Compound & Case & Method & av. Fe–Cl bond distance [Å] & Average Fe–OH₂ bond length [Å] & Number of solute–outer water hydrogen bonds with the solute as donor & Count of accepted hydrogen bonds from outer-sphere water \\
\hline
[FeCl(H$_{2}$O)$_{5}$]2+ (solvent: water) & high-spin octahedral, S = 5/2 & B3LYP-D4/C-PCM with 12 explicit outer waters & 2.292 & 2.071 & 10 & 1 \\